Computed values

## added Au atom in a-SiCN:H (H content 39 at.%), average of the lowest-energy sites of the cells
HSE06 on r2SCAN geometries results
remark: not checked against measurements; the glass is a bond-switching model; charge or spin leaves the guest in some cells; this method may prefer other sites; a charge between them is left out, as it didn't stay on the guest; inside a band
(+3/+1) charge transition level above the VBM: -0.02 eV

## O(2×2)/Ru(0001) surface with hcp-site O at 1/4 ML coverage, surface Ru atom (bonded to O and 9 Ru, and to 2 C and Cr of the adsorbate; 0.9 Å below the adsorbate-free surface's top heavy atom; one of 3 alike) beside intact adsorbed Cr(CO)6, θ = 0.99 nm⁻²
PBEsol ΔSCF on r2SCAN+rVV10 geometries results
remark: its lab check passed, but had no case like this; at best metastable, as a reacted form is lower
Ru 3d5/2 BE (vs. EF, one-point calibration to experiment): 280.19 eV
Ru 3d5/2 binding energy shift relative to the substrate peak: 0.20 eV

## F at the Σ = 9 (221)[1-10] symmetric tilt grain boundary in fcc Ir, replacing Ir, 1.13 solute atoms per nm²
PBEsol + Landauer transport results
remark: the same calculation in r2SCAN missed its lab check on pure metals' clean boundaries; may not be converged
solute-induced increase in specific grain boundary resistance: 0.023 fΩ m²
resistance-area product: 0.633 fΩ m²
mean electron reflectivity: 55.6 %
ballistic Landauer conductance per unit area: 0.8776 ×10¹⁵ S/m²

## single nickel adatom supported on monolayer ZrS2 in the 1T phase
transition-state theory on rev-vdW-DF2 with r2SCAN+rVV10's prefactor results
remark: the same calculation in r2SCAN+rVV10 missed its lab check on barriers
jump rate per path along the easiest diffusion direction at 25 °C: 3e-05 s⁻¹
jump rate per path along the easiest diffusion direction at 100 °C: 0.085 s⁻¹
jump rate per path along the easiest diffusion direction at 250 °C: 730 s⁻¹
jump rate per path along the easiest diffusion direction at 400 °C: 110000 s⁻¹

## hydroxylated m-HfO2(-111) with 2.3 terminal and 2.3 bridging OH groups per nm², band of the antisymmetric Mo-O stretch of O bonded to Hf and Mo (2 modes per cell) at the reacting site before the step O-H* + O-MoO2Cl* → (O)2MoO2* + HCl (earlier: MoO2Cl2 binds at O-H and loses Cl as HCl), cell area 1.3 nm²
PBEsol results
remark: not checked against measurements; other bonds also changed, which the equation doesn't show
infrared intensity I⊥ (per cell, field perpendicular to the surface plane): 37 km/mol

## Ti-site Ta at the (131) twin boundary in the C54 phase of TiSi2, substituting on the most compressed Ti site, one solute atom per 0.73 nm², with a the shortest axis and c the longest
r²SCAN results
remark: not checked against measurements
solute segregation energy, referenced to a substitutional site in bulk TiSi2 (negative values favour segregation): 0.13 eV

## α-cristobalite SiO2(101) with 4.9 single silanols per nm², band of the O-H stretch of hydrogen-bonded OH bonded to Si (the 4th highest in wavenumber of 4 such; one mode per cell) at the reacting site before the step Si-O-H* + HfCl4 → Si-O-HfCl3* + HCl (earlier: SiCl4 binds at O-H and loses Cl as HCl, then H2O replaces the grafted group's Cl with OH, releasing HCl (three times)), 1.6 nm² cell
r2SCAN+rVV10 results
remark: such values missed their lab check in r2SCAN+rVV10; rough for a hydrogen-bonded group
anharmonicity-corrected wavenumber (Morse model): 3184 cm-1

## MgO (Fm-3m), Al on Mg's site next to Ti on Mg's site, charge +1, spin 1, about C2v symmetry, nucleus: O with 5 Mg at 2.08 to 2.12 Å and 1 Ti at 2.14 Å, 2.14 Å from the atom with the most spin, mean of 2 alike
HSE06 results
¹⁷O HFC principal value Aii (lowest in magnitude): 1.53 MHz
¹⁷O HFC principal value Aii (second largest in magnitude): 2.36 MHz
principal component of A(¹⁷O) with the largest absolute value: -3.53 MHz
core spin-polarisation contribution to A_iso(¹⁷O): 0.66 MHz

## interstitial H near the interface of amorphous HfO2 on monolayer WS2, 6.0 Å into the amorphous HfO2 from interface 1, bonded to 1 O at charge +1, bonded to 2 Hf at charge -1
HSE06+D3(BJ) results
remark: one site in one model; this method missed its lab check
Fermi-contact term A_iso for H-1, atom of highest spin density, q = 0: 984.8 MHz

## amorphous In-Ga-Zn oxide (In:Ga:Zn = 1:3:6), O atom (bonded to 2 In and 2 Zn; 2.66 Å from the defect) at an O vacancy holding two H (charge 0; as two H on metals; the missing O was bonded to 3 In and 1 Zn; nearest metals Zn at 2.3 Å, In at 2.3 Å, In at 2.4 Å, In at 2.5 Å and In at 3.0 Å)
r²SCAN results
remark: not checked against measurements; a learned potential made the glass; with the core hole its sign may differ
initial-state oxygen 1s core-electron binding energy minus its mean value in the film without defects: 0.02 eV
initial-state O 1s core-level binding energy shift relative to the same atom in the defect-free structure: 0.28 eV

## rutile germanium dioxide (P42/mnm), Mo replacing Ge (Mo_Ge), total magnetic moment 0 μB for q = +2 and 1 μB for q = +1
HSE06 results
remark: such values missed their lab check
energy released on relaxing charge state +2 from the equilibrium geometry of charge state +1 to its own: 0.86 eV
Huang–Rhys S of the final charge state +2 after a vertical transition at the geometry of charge state +1: 19
effective phonon frequency ħΩ for charge state +2 in the +2/+1 configuration coordinate diagram: 34 meV
energy released on relaxing charge state +1 from the equilibrium geometry of charge state +2 to its own: 1.05 eV
Huang–Rhys S of the final charge state +1 after a vertical transition at the geometry of charge state +2: 24
effective phonon frequency ħΩ for charge state +1 in the +2/+1 configuration coordinate diagram: 36 meV

## the aqueous cleavage of the Si-N bond of Si(OH)3-NHSiH3 (a cluster model of silicon nitride) by H3PO4, 1 further explicit water, etchant at 1 mol/L, associative path
r2SCAN-D4/SMD//B3LYP-D4 results
remark: this method missed its lab check
relative Gibbs energy of the pre-reactive complex (25 °C, separated reactants as zero): 7.7 kJ mol⁻¹
Gibbs free energy of the first transition state (Si-O bond formation) relative to the separated reactants at 25 °C: 28.8 kJ mol⁻¹
ΔG(separated reactants → intermediate adduct) at 25 °C: -9.2 kJ mol⁻¹
Gibbs free energy change ΔG on going from the separated reactants to the second TS (Si–N scission) at 25 °C: 9.8 kJ mol⁻¹
free energy of the product complex with respect to the isolated reactants at 25 °C: -45.8 kJ mol⁻¹

## bare Ti(0001), surface Ti atom (bonded to H and 9 Ti, and to C and Si of the adsorbate; 0.3 Å below the adsorbate-free surface's top heavy atom; one of 2 alike) beside reacted SiMe3Cl (split into C3H7Si (on Ti), 2 × H (on Ti) and Cl (on Ti)), coverage 0.84 per nm²
r2SCAN+rVV10 results
remark: other products may be lower
interatomic distance between bonded Ti and H atoms: 1.99 angstrom
length of the shortest titanium–titanium bond: 2.67 angstrom
longest Ti–Ti bond: 2.99 angstrom
d(Ti–C_ads): 2.24 angstrom
d(Ti–Si_ads): 2.62 angstrom

## 4H-silicon carbide, F–Si complex (F_i–Si_C), 4H polytype, charge 0, spin 1/2, on the hexagonal site of C, about Cs symmetry, nucleus: Si with 4 C at 1.88 to 1.89 Å, 4.84 Å from the atom with the most spin
HSE06 results
remark: this charge is never the stable one; the isotropic part lacks core polarization
eigenvalue of A(²⁹Si) closest to zero: -11.4 MHz
intermediate-magnitude principal value of the ²⁹Si hyperfine tensor: -11.9 MHz
²⁹Si principal hyperfine coupling constant of largest magnitude: -20.4 MHz

## ordered Mg0.125Zn0.875Se (F-43m), N replacing Se (N_Se), ordered alloy, 16e site, 3 Zn + 1 Mg neighbours at a mean 2.47 Å
DD-RSH-CAM results
remark: a lower state may be missing; a further charge may be stable; this method missed its lab check
lowest stable charge state: -1 e

## antipolar Pbca phase of HfO2 with Y substituted on 12.5% of the cation sites and 3.12% of the O sites vacant for charge compensation, εxx = εyy = +2% referred to the polar phase's (111) plane, this phase's own lowest-energy orientation, one SQS realization, Hf28Y4O62
HSE06 on r2SCAN+rVV10 geometries results
remark: not checked against measurements
energy difference from the polar Pca2_1 film, E − E_film(Pca2_1): -10.9 meV per formula unit

## disilicon dinitride oxide (Si2N2O) (Cmc21), Sb interstitial migration, path: the lowest for long-range travel along one line, charge -1
DD-r2SCAN results
remark: a rival form or path lies close; not checked against measurements
migration volume ΔVm = ∂Em/∂P: 8.6 Å³
strain derivative of the migration barrier for biaxial strain in the (001) plane (tensile positive): -134 meV/%
change in migration barrier per unit tensile strain, uniaxial stress along [100]: 13 meV/%

## aqueous cleavage of the Si-Si bond of SiH(OSiH3)(SiH3)-SiH3 (a cluster model of silicon's native oxide) by water (helped by H3PO4), microsolvated by 3 extra waters, 1 mol/L etchant, associative route
B3LYP-D4/C-PCM results
remark: this method missed its lab check
Gibbs free energy at 25 °C of the upper point relative to the lower point (points taken from the ωB97M-V barrier): 136.6 kJ mol⁻¹

## reaction Hf(N(CH3)2)3(Cp)* + H* → Hf(N(CH3)2)3* + CpH* on Si-terminated HfSi(210) (axes b < c < a)
optB88-vdW//rev-vdW-DF2 results
remark: this method puts whole depositions too far uphill
energy of reaction with all species adsorbed separately: -0.79 eV

## near-interface C interstitial in nitrided SiO2/4H-SiC on the polar faces, 0.6 Å into the amorphous SiO2 from interface 2, the C face, (000-1), of 4H-SiC against nitrided SiO2, bonded to 2 C at charge +2, bonded to 1 C + 3 Si at charge -2
r²SCAN results
remark: one site in one model; includes a wider rearrangement of the stack; its rebonding leaves an atom further out short of a bond; the defect moves or rebonds away from this site; not converged with the cell's size; its depth differs with its charge; the same calculation in HSE06 missed its lab check
disproportionation energy U_eff for 2 D^q → D^(q+1) + D^(q−1), q = +1: 2.68 eV
disproportionation energy U_eff for 2 D^q → D^(q+1) + D^(q−1), q = 0: 2.48 eV
disproportionation energy U_eff for 2 D^q → D^(q+1) + D^(q−1), q = -1: 0.49 eV

## reaction Si2H6* → 2 SiH3* on Si-terminated MnP-type RhSi(011) (axes b < a < c) precovered with 12.6 Si per nm², surface cell area 1.58 nm²
harmonic transition-state theory on rev-vdW-DF2 results
remark: this method missed its lab check on clean surfaces' barriers; the search may have missed a lower arrangement of the layer
log10(kf/s⁻¹) at 200 °C: 3.8
log10(kf/s⁻¹) at 300 °C: 5.2
log10(kf/s⁻¹) at 400 °C: 6.2
300 °C reverse rate constant per site at unit coverages, log10(k/s⁻¹): -3.5
log10 of the reactive uptake coefficient per gas-surface collision at T = 300 °C: -6.2

## polar orthorhombic (Pca21) HfO2 with Al on 3.12% of the cation sites and P on 3.12% of the cation sites, stress-free, one quasi-random Hf30AlPO64 cell, lowest unconstrained path found for polarization reversal in 32 formula units
HSE06 on r2SCAN+rVV10 geometries results
remark: a more distorted form of the stress-free polar phase is lower
calculated band-gap energy (at the transition state): 6.1 eV

## amorphous In-Zn mixed oxide with a molar In-to-Zn ratio of 1:5, Zn atom (bonded to 4 O; 3.72 Å from the defect) at interstitial H (charge -1; as a hydroxyl; nearest metals Zn at 2.3 Å, Zn at 2.3 Å, Zn at 2.5 Å, Zn at 2.5 Å and In at 2.6 Å)
r²SCAN results
remark: not checked against measurements; a learned potential made the glass; it may ionize in a larger cell; metals trap two of the electrons, and in HSE06 such forms are almost never as stable as charge +1; without the cell's charged background, about 0.2 eV higher per unit of positive charge; with the core hole its sign may differ
initial-state zinc 1s core-electron binding energy minus its mean value in the film without defects: 0.09 eV
initial-state Zn 1s core-level binding energy shift relative to the same atom in the defect-free structure: 0.01 eV

## reactant complex of the gas-phase abstraction SiH(N(CH3)2)3 + Br → Si(N(CH3)2)3 + HBr, S = 1/2
r2SCAN-D4//ωB97X-D3(BJ) results
remark: not checked against measurements
relative enthalpy ΔH at 298 K (isolated reactants taken as zero): -79.1 kJ mol⁻¹